Calculated properties

1. PtRhNiAl₃ (space group P4mm), +2.4% uniaxial strain parallel to [110]: BLYP density of states within about 0.2 eV of the Fermi level 0.441 states/eV per atom
2. Co₂Pt₃ (space group C2/m), lattice parameters set to Co₂Ni₃ values: DFT-PBEsol density of states within about 0.2 eV of the Fermi level 1.177 states/eV per atom, spin polarisation near the Fermi level 2.94 %, largest spin moment on one atom 1.144 μB
3. Ir8AgAu (space group P2/m): DFT-PBEsol density of states within about 0.2 eV of the Fermi level 0.901 states/eV per atom, shear modulus (Hill average) 144.3 GPa, Young's modulus (Hill average) 375.4 GPa, Poisson's ratio (Hill average) 0.300, longitudinal speed of sound in a polycrystal 4.901 km/s, transverse speed of sound in a polycrystal 2.618 km/s
4. ε-Ag₃Sn (space group Pmmn), [010], [001] shear strain component = +4.5%: AM05 density of states within about 0.2 eV of the Fermi level 0.280 states/eV per atom